Compound, Theory, Remark, "Standard deviation over sites of the Fermi level, counted upwards from the conduction band minimum, at which the ion takes two electrons and parts into a neutral O vacancy and a distant ion (charge +1) [eV]"
F_O defect in a-In-Zn-O (In/Zn = 1/2), HSE06 hybrid DFT, "a learned potential made the glass; not checked against measurements; some of the neutral vacancies are shallow in r2SCAN, and may ionise in a larger cell", 0.24
F_O defect in a-Ga-Zn-O (Ga/Zn = 2/1), HISS, a learned potential made the glass; not checked against measurements, 0.24
F_O in low-density a-InGaZnO4 (4.75 g/cm³), HSE06 (relaxed in HSE06), a learned potential made the glass; not checked against measurements, 0.25